When C14 TiCr2 (P63/mmc) (-3% biaxial strain in the (0001) plane, other dimensions held) is calculated with PBEsol+DMFT, the largest local d moment surviving at long times in the paramagnet is 0.149 μB, the max. instantaneous d moment is 1.960 μB and the m*/m_band is 1.213.
We ran PBEsol+DMFT on Hf1 Mo2 N4 V1 (R3m) and found that its largest local d moment surviving at long times in the paramagnet is 0.372 μB, its max. instantaneous d moment is 1.720 μB and its m*/m_band is 1.315.
We ran PBEsol+DMFT on FeCoSe (P-3m1) and found that its largest local d moment surviving at long times in the paramagnet is 2.400 μB and its max. instantaneous d moment is 2.664 μB.
We ran PBEsol+DMFT on Ca2CrNbO6 (C2/m) and found that its largest local d moment surviving at long times in the paramagnet is 2.890 μB and its max. instantaneous d moment is 3.042 μB.
When Mo2 Nb1 S4 (C2/m) is calculated with PBEsol+DMFT, the largest local d moment surviving at long times in the paramagnet is 0.209 μB, the max. instantaneous d moment is 1.721 μB and the m*/m_band is 1.159.
We ran PBEsol+DMFT on Al4 Cu1 Mn3 (Pmmm) (+2.4% equibiaxial strain in (001)) and found that its largest local d moment surviving at long times in the paramagnet is 2.139 μB and its max. instantaneous d moment is 2.667 μB.
We ran PBEsol+DMFT on Mn3Fe9Co2Ni (Cm) and found that its largest local d moment surviving at long times in the paramagnet is 0.810 μB, its max. instantaneous d moment is 2.151 μB and its m*/m_band is 1.889.
We ran PBEsol+DMFT on Al4 Co5 Ir1 Ti1 W1 (Pmmm) and found that its largest local d moment surviving at long times in the paramagnet is 0.425 μB, its max. instantaneous d moment is 1.587 μB and its m*/m_band is 1.541.
When Fe6Sc2N (P4/mmm) is calculated with PBEsol+DMFT, the largest local d moment surviving at long times in the paramagnet is 1.513 μB and the max. instantaneous d moment is 2.163 μB.
When Ca1 Fe1 O1 S1 (P2₁) (using the CaFeOSe cell parameters) is calculated with PBEsol+DMFT, the largest local d moment surviving at long times in the paramagnet is 3.812 μB and the max. instantaneous d moment is 3.839 μB.
When Al3 Co4 Ge1 (P4/mmm) (at 10 GPa) is calculated with PBEsol+DMFT, the largest local d moment surviving at long times in the paramagnet is 0.262 μB, the max. instantaneous d moment is 1.322 μB and the m*/m_band is 1.467.
When Co2 Fe6 Mn1 Ni1 (P4mm) (P4mm-type order, 14% pairs of dissimilar atoms) is calculated with PBEsol+DMFT, the largest local d moment surviving at long times in the paramagnet is 2.315 μB and the max. instantaneous d moment is 2.618 μB.